Simulation summary

At the r²SCAN level, a neutral Ta vacancy (V<sub>Ta</sub>) in orthorhombic TaW<sub>3</sub>Mo<sub>4</sub> (No. 47) (32-atom cell) shows an average DOS within approximately ±0.4 eV of the Fermi level of 0.546 states/eV per atom.

At the r2SCAN+SOC level, tetragonal Y<sub>2</sub>IrPt<sub>3</sub>Al<sub>4</sub> (No. 115) shows an average DOS within approximately ±0.4 eV of the Fermi level of 0.491 states/eV per atom.

According to HSEsol, hexagonal CaC<sub>6</sub> (No. 194) has an average DOS within approximately ±0.4 eV of the Fermi level of 0.177 states/eV per atom, a G<sub>H</sub> of 108.3 GPa, an isotropic Young's modulus in the Voigt–Reuss–Hill (VRH) scheme of 268.0 GPa, a stiffness matrix element C11 of 783.4 GPa, a stiffness matrix element C12 of 102.9 GPa and a stiffness matrix element C13 of 39.21 GPa.

According to AM05, trigonal In<sub>3</sub>Al<sub>5</sub>N<sub>6</sub>P<sub>2</sub> (No. 156) has an average DOS within approximately ±0.4 eV of the Fermi level of 0.064 states/eV per atom.

At the PBEsol level, a neutral H interstitial in VNbO4 (Pmma) (24-atom cell) shows an average DOS within approximately ±0.4 eV of the Fermi level of 0.367 states/eV per atom, an electron spin polarization in an energy window around E<sub>F</sub> of 42.14 %, a total magnetization of the cell of 5.717 μ_B and a maximum local spin moment of 1.072 μ_B.

According to SCAN, hexagonal NbB<sub>2</sub> has an average DOS within approximately ±0.4 eV of the Fermi level of 0.313 states/eV per atom.

At the HSE06 level, a neutral As vacancy (V<sub>As</sub>) (next to 3 Hf and 3 Zr) in trigonal Hf<sub>3</sub>ZrSb<sub>2</sub>As<sub>2</sub> (No. 156) (32-atom cell) shows an average DOS within approximately ±0.4 eV of the Fermi level of 0.385 states/eV per atom.

At the LDA level, a neutral Ca vacancy (11-fold site) in Ca4Ni3Bi8 (P-4m2) (30-atom cell) shows an average DOS within approximately ±0.4 eV of the Fermi level of 0.652 states/eV per atom.

According to PBEsol, cubic Ti<sub>4</sub>Cu<sub>2</sub>O (No. 227) has an average DOS within approximately ±0.4 eV of the Fermi level of 0.896 states/eV per atom, an electron spin polarization in an energy window around E<sub>F</sub> of -2.87 % and a maximum local spin moment of 0.080 μ_B.

According to PBEsol, a neutral As-on-Te antisite defect (As<sub>Te</sub>) in tetragonal YAsTe (No. 129) (48-atom cell) (remark: doubtful: the cells may differ in a second way, such as a distortion that only some of them made, so their differences needn't come from the stated change) has an average DOS within approximately ±0.4 eV of the Fermi level of 0.325 states/eV per atom.

At the v2-sregTM level, tetragonal ScVAu<sub>4</sub> (No. 123) shows an average DOS within approximately ±0.4 eV of the Fermi level of 0.507 states/eV per atom, an electron spin polarization in an energy window around E<sub>F</sub> of 35.19 % and a maximum local spin moment of 1.775 μ_B.

According to rMS-RPBEl, Pt on the Si site (Pt<sub>Si</sub>) in Mn5Si3-type Y<sub>5</sub>Si<sub>3</sub> (1 in 12) has an average DOS within approximately ±0.4 eV of the Fermi level of 0.658 states/eV per atom.

According to PBEsol, cubic Rh<sub>7</sub>Al (No. 225) has an average DOS within approximately ±0.4 eV of the Fermi level of 0.987 states/eV per atom.

At the PBEsol level, orthorhombic Cu<sub>2</sub>CdAlTe<sub>4</sub> (No. 42) shows an average DOS within approximately ±0.4 eV of the Fermi level of 0.479 states/eV per atom.

At the r²SCAN level, InGa2B2Sb5 (Cm) shows an average DOS within approximately ±0.4 eV of the Fermi level of 0.104 states/eV per atom.

At the optB88-vdW level, Ta substituting for Nb in NbW6Mo (P4/mmm) (1 in 4) shows an average DOS within approximately ±0.4 eV of the Fermi level of 0.448 states/eV per atom.

At the PBEsol+D3 level, monoclinic AgGe<sub>2</sub>AsP<sub>2</sub> (No. 9) shows an average DOS within approximately ±0.4 eV of the Fermi level of 0.146 states/eV per atom.

According to r2SCAN+SOC, tetragonal Ti<sub>3</sub>Ta<sub>2</sub>NbRu<sub>6</sub> (No. 107) has an average DOS within approximately ±0.4 eV of the Fermi level of 1.024 states/eV per atom.

According to HSE06, monoclinic Ni<sub>3</sub>Al<sub>2</sub>AgCu<sub>9</sub> (No. 8) has an average DOS within approximately ±0.4 eV of the Fermi level of 0.323 states/eV per atom.

At the SCAN+rVV10 level, trigonal CoAl<sub>6</sub>Si<sub>2</sub> (No. 157) shows an average DOS within approximately ±0.4 eV of the Fermi level of 0.245 states/eV per atom.

According to PBEsol, Pt2Ag (P3) has an average DOS within approximately ±0.4 eV of the Fermi level of 0.856 states/eV per atom.

At the PBEsol level, orthorhombic IrMoO<sub>5</sub> (No. 38) (remark: doubtful: the average over energy may be far from the value at the Fermi level itself, and can even change the other way) shows an average DOS within approximately ±0.4 eV of the Fermi level of 0.359 states/eV per atom.

According to PBEsol, a neutral Au-on-Ag antisite defect (Au<sub>Ag</sub>) in tetragonal AuAg<sub>2</sub>Sn (No. 123) (32-atom cell) has an average DOS within approximately ±0.4 eV of the Fermi level of 0.311 states/eV per atom.

According to r²SCAN, a neutral N interstitial defect (N<sub>i</sub>) in tetragonal CaZn<sub>4</sub>Al<sub>2</sub> (No. 139) (28-atom cell) has an average DOS within approximately ±0.4 eV of the Fermi level of 0.312 states/eV per atom.